| Formula | Symmetry | System | Functional | Remark | Result |
|---|---|---|---|---|---|
| zinc blende gallium arsenide | F$\bar{4}$3m | pair made of an O-on-As substitution and an As antisite on the Ga site (OAs–AsGa), charge -1, atom: Ga with 1 O at 1.89 Å and 3 As at 2.44 to 2.56 Å, 1.9 Å from the defect | r²SCAN | - | ground-state Bader charge of Ga 0.96 e; defect-induced change in the Bader charge on gallium 0.29 e |
| VN | P-6m2 | Ga migration by the vacancy mechanism, on N's site, paired with a vacancy of N | r²SCAN | a structure wasn't relaxed in its final electronic state | q$_{Bader}$(Ga) at the transition state -0.54 e; Ga magnetic moment at the saddle point 0 Bohr magnetons; relaxation volume at the saddle point 15.3 Å3; shortest Ga–V separation in the transition-state geometry 2.18 Å; shortest Ga–N separation in the transition-state geometry 2.68 Å |
| OsAl | Pm$\bar{3}$m | vacancy-assisted Ga migration, on Al's site, paired with a vacancy of Al | r²SCAN | - | q$_{Bader}$(Ga) at the transition state 0.62 e; Ga magnetic moment at the saddle point 0 Bohr magnetons; relaxation volume at the saddle point 1.6 Å3; shortest Ga–Os separation in the transition-state geometry 2.57 Å; shortest Ga–Al separation in the transition-state geometry 2.98 Å |
| am-InGaZnO$_{4}$ with a surface OH concentration of 6.9 per nm² | - | surface Ga atom (bonded to 3 O, and to N of the adsorbate; 1.1 Å below the adsorbate-free surface's top heavy atom) beside reacted SiH2(NEt2)2 (turned into C8H23N2Si (with H from the slab, on Ga and O)), coverage 0.43 per nm² | r²SCAN on r²SCAN+rVV10 geometries | one small patch, and a learned potential made the glass; the surface is metastable, as it has a lower form; other products may be lower | Bader charge on Ga in the ground state 1.85 e; Ga Bader charge (core-hole state, incl. hole charge) 2.22 e |
| wurtzite AlN | P63mc | Ga on Al's site next to Ge on Al's site, charge -1, atom: Ga with 4 N at 1.94 to 1.96 Å, part of the defect | r²SCAN | - | ground-state Bader charge of Ga 1.60 e |
| bare β-Ga2O3(010) | - | surface Ga atom (bonded to 3 O, and to As of the adsorbate; level with the adsorbate-free surface's top heavy atom; one of 2 alike) beside reacted AsH3 (split into AsH2 (on Ga) and H (on O)), coverage 0.73 per nm² | r²SCAN on r²SCAN+rVV10 geometries | the surface is metastable, as it has a lower form; other products may be lower | Bader charge on Ga in the ground state 1.67 e; Ga Bader charge (core-hole state, incl. hole charge) 1.93 e |
| 4H-silicon carbide | - | pair made of a S-on-C substitution and a Ga-on-Si substitution (SC–GaSi), 4H polytype, charge +1, on the Si site with 4 C at 1.89 to 1.90 Å and the C site with 4 Si at 1.89 Å, atom: Ga with 3 C at 1.94 to 1.95 Å and 1 S at 2.27 Å, part of the defect | r²SCAN | - | ground-state Bader charge of Ga 1.24 e |
| tungsten carbide (WC) | P$\bar{6}$m2 | Ga$_\text{i}$ diffusion | r²SCAN | - | q$_{Bader}$(Ga) at the transition state 0.21 e; Ga magnetic moment at the saddle point 0 Bohr magnetons; relaxation volume at the saddle point 15.9 Å3; shortest Ga–C separation in the transition-state geometry 2.00 Å; shortest Ga–W separation in the transition-state geometry 2.25 Å |